crystal	symmetry	system	method	calculated band gap [eV]
rhombohedral thallous oxide (Tl2O)	R-3m, no. 166	-	HSE06+D3	0.90
orthorhombic Rb2NbVO6	Pmc2_1, no. 26	-	r²SCAN	3.70
orthorhombic molybdenum dioxydichloride (MoO2Cl2)	Fmm2, no. 42	-	HSE06	3.46
orthorhombic Hf8Ni9Sn8O	Imm2, no. 44	spin polarization neglected	r²SCAN	0.00